Calculated properties

crystal & space group & system & theory & result \\
\hline
Rb2SnZn2Te4 & C2/m & (010) surface, 4.4 Å film & HSE06 & calculated band gap 2.07 eV \\
NaLiCa2In2F12 & P3 & - & HSE06 & density 4.576 g/cm³; mean distance to the nearest neighbour 2.215 Å; lattice constant a 5.822 Å; lattice constant c 7.018 Å; mean distance from Na to its 6 nearest neighbours 2.283 Å; mean distance from Li to its 6 nearest neighbours 2.192 Å \\